{"compound": "monoclinic InGa2N3", "space_group": "Cc, monoclinic", "method": "DFT-r2SCAN", "remark": "signs depend on the cell's orientation", "frequency-doubling coefficient d12 [pm/V]": -2.80, "frequency-doubling coefficient d32 [pm/V]": 2.28, "frequency-doubling coefficient d33 [pm/V]": 1.84, "frequency-doubling coefficient d31 [pm/V]": 1.78, "frequency-doubling coefficient d11 [pm/V]": 1.69, "frequency-doubling coefficient d13 [pm/V]": -0.11}
{"compound": "trigonal AgZnInF6", "space_group": "P-31c, trigonal", "system": "valence-band holes", "method": "r²SCAN + SOC", "remark": "The holes are so heavy that they may hop rather than move in bands, which the calculation assumes", "(PF/τ)_max (300 K) [×10¹⁰ W/(m K² s)]": 16}